Within PBEsol, WMo5N6 [C2/m] (+1% uniaxial strain along [010]) is found to have a lattice parameter a of 14.67 angstrom, a lattice parameter b of 2.855 angstrom, a unit cell dimension c of 5.647 angstrom, a ρ of 10.50 g/cm^3, an average nearest-neighbour interatomic distance of 2.154 angstrom and a shortest center-to-vertex distance in the W coordination polyhedron of 2.148 angstrom. hcp cadmium metal (at 4 GPa) was studied in PBEsol, where its lattice parameter a equals 2.923 angstrom, its unit cell dimension c equals 5.358 angstrom, its ρ equals 9.416 g/cm^3, its average nearest-neighbour interatomic distance equals 2.923 angstrom, its shortest center-to-vertex distance in the Cd coordination polyhedron equals 2.923 angstrom and its longest Cd bond length in the first coordination shell equals 3.166 angstrom. As measured, Cd (HCP, P63/mmc) at ambient pressure has a = 2.979, c = 5.618 Å. As measured, Cd (hcp, P63/mmc) at ambient pressure has a density of 8650 kg/m³ (293 K). Within PBEsol, CoPtNi6Si8 [Pm] (at 10 GPa) is found to have a lattice parameter a of 5.054 angstrom, a lattice parameter b of 3.324 angstrom, a unit cell dimension c of 11.04 angstrom, a ρ of 7.440 g/cm^3, an average nearest-neighbour interatomic distance of 2.247 angstrom and a shortest center-to-vertex distance in the Pt coordination polyhedron of 2.340 angstrom. IrCo4Al7 [Pmmm] was studied in PBE, where its lattice parameter a equals 4.169 angstrom, its lattice parameter b equals 5.289 angstrom, its unit cell dimension c equals 8.130 angstrom, its ρ equals 5.715 g/cm^3, its average nearest-neighbour interatomic distance equals 2.427 angstrom and its shortest center-to-vertex distance in the Co coordination polyhedron equals 2.401 angstrom. LiHgH2 [P4/mmm] (at 10 GPa) was studied in r2SCAN, where its lattice parameter a equals 3.769 angstrom, its unit cell dimension c equals 2.858 angstrom, its ρ equals 8.572 g/cm^3, its average nearest-neighbour interatomic distance equals 2.005 angstrom and its mean Hg-site bond distance (CN = 4) equals 1.884 angstrom. CdZn3S4 [Amm2] was studied in PBEsol, where its lattice parameter a equals 3.878 angstrom, its lattice parameter b equals 9.302 angstrom, its unit cell dimension c equals 9.608 angstrom, its ρ equals 4.186 g/cm^3 and its average nearest-neighbour interatomic distance equals 2.335 angstrom. ScPb2NbO6 [Amm2] was studied in r2SCAN, where its lattice parameter a equals 8.063 angstrom, its lattice parameter b equals 5.841 angstrom, its unit cell dimension c equals 5.947 angstrom, its ρ equals 7.688 g/cm^3, its average nearest-neighbour interatomic distance equals 2.033 angstrom and its shortest center-to-vertex distance in the O coordination polyhedron equals 1.858 angstrom. Within r2SCAN, Au3CuSn4 [C2/m] ((001) in-plane biaxial strain of -2%) is found to have a lattice parameter a of 12.89 angstrom, a lattice parameter b of 4.250 angstrom, a unit cell dimension c of 7.536 angstrom, a ρ of 10.87 g/cm^3, an average nearest-neighbour interatomic distance of 2.701 angstrom and a shortest center-to-vertex distance in the Au coordination polyhedron of 2.591 angstrom.